Calculated properties

formula; space group; case; expt.; functional; result
monoclinic SnPb; P2/c; -; -; DFT (PBEsol); "cell length a 3.223 Å; lattice parameter b 8.527 Å; c-axis length 4.463 Å; theoretical density 9.379 g/cm³; mean nearest-neighbour distance 3.044 Å; β (conventional cell) 109.8 deg"
BAl3P2As2; Pmm2; -; -; DFT (PBE); incompressibility 85 GPa
beta-HgS; F-43m; -; HgS (cinnabar, P3121): bulk modulus 19.4 GPa (diamond-anvil powder XRD); CHGNet 0.3.0 (machine-learned potential); incompressibility 59 GPa
trigonal ordered In0.5Ga0.5Sb; P3m1; under uniaxial strain of +2% in the [1-100] direction, other dimensions fixed; -; PET-MAD-S 1.6+D3(BJ) (machine-learned potential); "strain-induced change in total energy 3.087 meV/atom; longitudinal stress in uniaxial tension (+) or compression (−) 1.566 GPa"
monoclinic RuZrHfN3; P21/m; -; -; DFT-LDA; density of electronic states g(E) within roughly 0.4 eV on either side of the Fermi level 0.336 states/eV per atom
zinc-blende ZnSe; F-43m; ε_biax = +1% in the (111) plane; unstrained ZnSe (F-43m): band gap 2.58 eV (298 K); DFT (PBE); calculated minimum direct band gap 1.037 eV
tetragonal ordered Rb0.5K0.5Br0.5I0.5; P4/mmm; ε_biax = +2.4% in the (001) plane; -; DFT (PBE); "cell length a 5.131 Å; c-axis length 7.156 Å; theoretical density 2.920 g/cm³; mean nearest-neighbour distance 3.578 Å; min. Br–1NN distance 3.578 Å; d_max from Br to its first coordination shell 3.629 Å"
rhombohedral sodium bifluoride (NaHF2); R-3m; under uniaxial strain of -3.6% in the [0001] direction, other dimensions fixed; -; HSE06@PBE; calculated VBM–CBM gap 9.13 eV
hexagonal PdPtSi; P-62m; ε_biax = -1.5% in the (0001) plane; -; DFT-LDA; V/N 13.9 Å³ per atom
TiPI; P3m1; on the lattice of ZrPI; -; hybrid DFT (HSE06); calculated minimum direct band gap 1.737 eV
orthorhombic ordered Ba0.5Ca0.5RuO3; Imm2; in the unit cell of BaSrRu2O6; -; DFT (PBE); net magnetization 0.40 μB/atom
BaBrI; -; sheet; -; HSEsol; calculated minimum direct band gap 5.664 eV